MoGa7 (Fm-3m)
functional: DFT (PBE)
remark: doubtful: it includes the strain energy of another functional's geometry
E_form: 0.11 eV/atom

In2GaP3 (I-4m2)
functional: DFT (PBE)
E_form: -0.29 eV/atom

PdPtTe4O10 (P-1)
functional: DFT-LDA
remark: doubtful: it includes the strain energy of another functional's geometry
E_form: -1.06 eV/atom

Pb2CaCl6 (I4/mmm)
functional: DFT (PBE)
E_form: -1.46 eV/atom

ScBN2 (P-6m2)
functional: optB88-vdW
E_form: -0.08 eV/atom

Ta2O5 (Pmmn)
functional: DFT (PBEsol)
E_form: -2.88 eV/atom
observed: Ta2O5 (phase not stated): formation enthalpy -2091.6 kJ/mol (298 K)

NbSnSe2Te2 (P2/m)
functional: rSCAN
remark: doubtful: it includes the strain energy of another functional's geometry
E_form: -0.46 eV/atom

BaSrRuSnO6 (I-4)
functional: r2SCAN meta-GGA
remark: doubtful: it includes the strain energy of another functional's geometry
E_form: -2.21 eV/atom

SmLaSb2Te2 (P4mm)
functional: DFT (PBEsol)
E_form: -1.19 eV/atom

AlGaN2 (P3m1)
functional: PET-OMAD-S (machine-learned potential)
E_form: -1.05 eV/atom

HfZr3S8 (P-4m2)
functional: DFT (PBE)
E_form: -1.34 eV/atom

InGa2Al2Sb5 (Imm2)
functional: DFT (PBEsol)
E_form: -0.10 eV/atom